Calculated properties

Calculations on the (010) facet of barium silicide (BaSi) (space group Cmcm, No. 63) with DFT (r2SCAN) (remark: on (010), next to Ba and Si) yield a r2SCAN activation energy for N₂ dissociation from the gas phase of 0.77 eV and a dissociative chemisorption energy of N₂ with fragments on neighbouring sites at the r²SCAN level of -1.93 eV.
With DFT (r2SCAN), we obtain for the (110) surface of La3ZnO (space group Imma) (remark: on (110), with the saddle 2.22 eV below the gas) a r2SCAN activation energy for N₂ dissociation from the gas phase of 0.00 eV.
With DFT (r2SCAN), we obtain for the (121) facet of Mn-Ga compound Mn₂Ga₃ (space group P4/m, No. 83) (remark: on (121), next to Ga and Mn) a r2SCAN activation energy for N₂ dissociation from the gas phase of 2.55 eV, a dissociative chemisorption energy of N₂ with fragments on neighbouring sites at the r²SCAN level of 0.82 eV and a r²SCAN transition state energy for dissociative chemisorption of N₂ of 2.550 eV.
Calculations on the (001) facet of Y-Ir compound Y₂Ir (space group Pnma, No. 62) with DFT (r2SCAN) (remark: on (001), with the saddle 0.43 eV below the gas) yield a r2SCAN activation energy for N₂ dissociation from the gas phase of 0.00 eV.